monoclinic HfO2, bromine-for-oxygen substitution, lowest-energy structure taken separately for each charge by HSE06 (remark: not checked against measurements) → change in charged-state formation energy at E_F = VBM, q = +1, hydrostatic ΔV/V = -1.5% 119 meV, change in charged-state formation energy at E_F = VBM, q = +1, hydrostatic ΔV/V = +1.5% -164 meV, formation enthalpy change of the defect in charge state +1 with -2% equibiaxial strain in the (001) plane, Fermi energy at the valence-band edge 598 meV, formation enthalpy change of the defect in charge state +1 with +2% equibiaxial strain in the (001) plane, Fermi energy at the valence-band edge -588 meV, change in defect formation energy at -1% strain under uniaxial stress along [100], charge state +1, Fermi level at the VBM -4 meV, change in defect formation energy at +1% strain under uniaxial stress along [100], charge state +1, Fermi level at the VBM -7 meV
Si-I, substitutional rhenium atom, lowest-energy structure taken separately for each charge by HSE06 → change in charged-state formation energy at E_F = VBM, q = +1, hydrostatic ΔV/V = -1.5% 32 meV, change in charged-state formation energy at E_F = VBM, q = +1, hydrostatic ΔV/V = +1.5% -31 meV